{"compound": "C11b NbSi₂", "system": "neutral vacancy on the Nb sublattice (V_Nb), 27-site supercell", "method": "DFT-LDA", "mean radial shift ⟨Δr⟩ of the defect's first neighbours (negative if inward) [Å]": 0.037, "greatest distance moved by any host atom [Å]": 0.080}
{"compound": "CdZnO₂", "space_group": "R3m, rhombohedral", "system": "neutral vacancy on the O sublattice (V_O) (next to 3 Cd and 1 Zn), 28-site supercell", "method": "DFT (PBEsol)", "mean radial shift ⟨Δr⟩ of the defect's first neighbours (negative if inward) [Å]": -0.196, "greatest distance moved by any host atom [Å]": 0.333}
{"compound": "PtCuSn₂", "space_group": "P6̄m2, hexagonal", "system": "neutral vacancy on the Sn sublattice (V_Sn) (next to 6 Pt), 32-site supercell", "method": "DFT (PBEsol)", "mean radial shift ⟨Δr⟩ of the defect's first neighbours (negative if inward) [Å]": 0.033, "greatest distance moved by any host atom [Å]": 0.074}
{"compound": "Nb₄CN₃", "space_group": "P3̄m1, trigonal", "system": "neutral vacancy on the C sublattice (V_C), 32-site supercell", "method": "DFT (PBEsol)", "mean radial shift ⟨Δr⟩ of the defect's first neighbours (negative if inward) [Å]": 0.018, "greatest distance moved by any host atom [Å]": 0.036}
{"compound": "LiSiNO", "space_group": "Pca2₁, orthorhombic", "system": "neutral vacancy on the N sublattice (V_N), 32-site supercell", "method": "DFT (PBE)", "mean radial shift ⟨Δr⟩ of the defect's first neighbours (negative if inward) [Å]": -0.089, "greatest distance moved by any host atom [Å]": 0.391}
{"compound": "ZrTiSi2", "space_group": "Pmc21", "system": "neutral Ti vacancy, 32-atom cell", "method": "DFT (PBEsol)", "mean radial shift ⟨Δr⟩ of the defect's first neighbours (negative if inward) [Å]": -0.033, "greatest distance moved by any host atom [Å]": 0.071}
{"compound": "HfVO4", "space_group": "Pmn21", "system": "neutral Hf-on-V antisite, 24-atom cell", "method": "r2SCAN meta-GGA", "mean radial shift ⟨Δr⟩ of the defect's first neighbours (negative if inward) [Å]": 0.092, "greatest distance moved by any host atom [Å]": 0.176}
{"compound": "Hf₂CSn MAX phase", "system": "neutral vacancy on the C sublattice (V_C), 32-site supercell", "method": "DFT (PBE)", "mean radial shift ⟨Δr⟩ of the defect's first neighbours (negative if inward) [Å]": 0.059, "greatest distance moved by any host atom [Å]": 0.061}